DFT results

interstitially incorporated Zn in amorphous TiO2 (net charge +2, mean of the cells) was studied in r²SCAN (remark: not checked against measurements; a learned potential made the glass), where its energy barrier to migrate 10 Å from the most stable site equals 2.01 eV. an extra Ga atom in borosilicate glass with four B to 15 Si (charge +1, mean over cells) was studied in DD-PBE0 on r²SCAN geometries (remark: not checked against measurements; the glass is a bond-switching model; a lower path may be missing), where its energy barrier to migrate 10 Å from the most stable site equals 0.72 eV. Within DD-PBE0 on r²SCAN geometries, normal-density amorphous SiO2 prepared by bond switching with a single Na interstitial (net charge +1, mean of the cells) (remark: not checked against measurements; the glass is a bond-switching model) is found to have an energy barrier to migrate 10 Å from the most stable site of 0.45 eV. Within r²SCAN+rVV10 on r²SCAN geometries, Mo interstitial in amorphous SiBCN with an H content of 8% (net charge +1, mean of the cells) (remark: not checked against measurements; the glass is a bond-switching model; an electronic state is unsure; the guest binds to a flaw of the glass in some cells; may be too low, as a lower state was found; a lower path may be missing) is found to have an energy barrier to migrate 10 Å from the most stable site of 4.01 eV. Al interstitial in amorphous SiOCN with an H content of 11% (net charge +1, mean of the cells) was studied in r²SCAN (remark: not checked against measurements; the glass is a bond-switching model), where its energy barrier to migrate 10 Å from the most stable site equals 3.03 eV. interstitially incorporated Au in amorphous As2Se3 (net charge +1, mean of the cells) was studied in r²SCAN (remark: this method missed its lab check; a learned potential made the glass; the guest binds to a flaw of the glass in some cells), where its energy barrier to migrate 10 Å from the most stable site equals 0.88 eV. interstitially incorporated Sb in amorphous Si3N4 (net charge 0, mean of the cells) was studied in r²SCAN (remark: not checked against measurements; a learned potential made the glass; a saddle is unconfirmed; the guest binds to a flaw of the glass in some cells; a lower path may be missing), where its energy barrier to migrate 10 Å from the most stable site equals 5.55 eV. Within HSE06 on r²SCAN geometries, interstitially incorporated Cu in amorphous Ta3N5 (net charge +1, mean of the cells) (remark: not checked against measurements; a learned potential made the glass; a lower path may be missing) is found to have an energy barrier to migrate 10 Å from the most stable site of 1.90 eV.